Compound, Symmetry, Functional, Calculated VBM–CBM gap [eV]
potassium cobalt oxide KCoO2, "P4/nmm, no. 129", DFT-HSE06, 3.24